{"formula": "amorphous Si₃N₄ surface with 4.3 NH₂ nm⁻² and 4.3 NH nm⁻²", "case": "reaction N-[C3H7Cl2Si]* + Hf(NMe2)4 → N-Hf(NMe2)3* + [C3H7Cl2Si]NMe2 (Hf(NMe2)4 = tetrakis(dimethylamido)hafnium) at a full inhibitor layer of trichloro(propyl)silane (bound by Si(nPr)Cl3 + H* → SiC3H7Cl2* + HCl; 2.6 per nm²), less one molecule per cell,, lateral cell area: 1.16 nm²", "xc": "HSE06-D3(BJ)//r2SCAN+rVV10", "remark": "not checked against measurements; its edge-sharing tetrahedra may be unusually reactive; one patch of a glass that a learned potential made; the separated products may be too high; the slab has a lower form", "overall reaction energy, separated reactants to separated products [eV]": 0.02}
{"formula": "reaction cyclo[C(CH(CH3)2)CHCH2C(CH3)CHCH]* → cymene* + H* on Ru(0001)", "case": "cymene: p-cymene", "xc": "r2SCAN+rVV10//rev-vdW-DF2", "remark": "not checked against measurements", "energy change of the surface reaction, each species adsorbed on its own [eV]": -0.78}
{"formula": "cyclo[C(CH₂)CHCHCHCH](ads) + O(ads) → cyclo[C(CH)CHCHCHCH](ads) + OH(ads) on Rh(111)", "xc": "rev-vdW-DF2", "remark": "not checked against measurements", "energy change of the surface reaction, each species adsorbed on its own [eV]": 0.76}
{"formula": "TiN(111), with a full layer of O in the places of the next N, and H on one O in three, carrying the product of O-H* + RuCp2 → O-Ru(C5H5)* + CpH", "case": "reaction Ru(C5H5)* + H2 → RuH* + CpH, lateral cell area: 0.93 nm²", "xc": "rev-vdW-DF2//r2SCAN+rVV10", "remark": "not checked against measurements", "overall reaction energy, separated reactants to separated products [eV]": 3.06, "overall reaction energy, separated reactants to separated products (annealed surface) [eV]": 2.53}
{"formula": "amorphous TiO₂ surface with an OH density of 4.1 nm⁻²", "case": "reaction [C2H5O]* + MoO2Cl2 → Cl* + [C2H5O]MoO2Cl at a full inhibitor layer of ethanol (bound by EtOH + OH* → C2H5O* + H2O; 4.1 per nm²), lateral cell area: 1.46 nm²", "xc": "r2SCAN+rVV10", "remark": "not checked against measurements; in the adsorbed product the ligand only bridges to the surface; one patch of a glass that a learned potential made", "reaction energy from the separated reactants to the adsorbed products [eV]": -1.07}
{"formula": "formation of surface-bound AlI₂ and acac fragments from Al(acac)I2 adsorbed on the Al/Co-terminated (110) facet of CoAl", "case": "acac: acetylacetonate", "xc": "optB88-vdW//rev-vdW-DF2", "remark": "this method puts whole depositions too far uphill; an adsorbate has partly split; a bond is so stretched that an adsorbate may be little more than its pieces", "energy change of the surface reaction, each species adsorbed on its own [eV]": 0.96}
{"formula": "surface reaction MoCl₂_ads → MoCl_ads + Cl_ads on Mo(110) with 5.3 × 10¹⁴ cm⁻² of preadsorbed C", "case": "simulation cell of 1.12 nm² in the surface plane", "xc": "r2SCAN+rVV10//rev-vdW-DF2", "remark": "this method puts whole depositions too far uphill; the surface itself rearranges; the layer rearranges into a higher form than its reference, and a lower one may exist; the layer has a lower arrangement that the search missed", "energy change of the surface reaction, each species adsorbed on its own [eV]": -0.85}
{"formula": "AlN(0001) with 75% of the top-layer Al atoms terminated by NH₂ and 25% by NH₃", "case": "etch step *Al + *NH2 + HI(g) → *Al-I + NH3(g) (HI turning NH2 into NH3), periodic slab with a lateral area of 1.00 nm²", "xc": "r2SCAN+rVV10", "remark": "not checked against measurements; the polar slab has an unscreened field", "ΔEr for the most favorable site identified (isolated reactants → isolated products) [eV]": -0.31, "relative energy of the adsorbed product state (separated reactants = 0) [eV]": -0.28}
{"formula": "otherwise H-terminated Si(001)-(2×1)", "case": "reaction SiH2Cl* → SiH* + HCl(g) (elimination from an adsorbed fragment; the group's Cl leaves with one of its own H atoms) at the two atoms of one dimer (Ge-SiH2Cl and Ge-H), 2.36 nm² slab cell", "xc": "RPBE//r2SCAN+rVV10", "remark": "not checked against measurements", "net reaction energy to the desorbed, separated products [eV]": 2.48, "reaction energy to the adsorbed products, before desorption [eV]": 2.59, "desorption energy of the gaseous product [eV]": -0.11}
{"formula": "amorphous SiO₂ surface with an OH density of 4.1 nm⁻²", "case": "reaction O-H* + MoO2Cl2 → O-MoO2Cl* + HCl at a full inhibitor layer of butylphosphonic acid (bound by BuPO3H2 + OH* → PC4H10O3* + H2O; 3.4 per nm²), lateral cell area: 1.45 nm²", "xc": "r2SCAN+rVV10", "remark": "not checked against measurements; one patch of a glass that a learned potential made; the separated products may be too high; the slab has a lower form", "overall reaction energy, separated reactants to separated products [eV]": 0.91}
{"formula": "AlHF₂_ads → AlF₂_ads + H_ads on aluminum-terminated RuAl(100)", "xc": "rev-vdW-DF2", "remark": "this method puts whole depositions too far uphill", "energy change of the surface reaction, each species adsorbed on its own [eV]": 0.69}
{"formula": "NH₃* + F* -> NH₂* + HF* step on the Si-terminated NbSi₂(101̄2) slab", "xc": "optB88-vdW//rev-vdW-DF2", "remark": "not checked against measurements", "energy change of the surface reaction, each species adsorbed on its own [eV]": 0.71}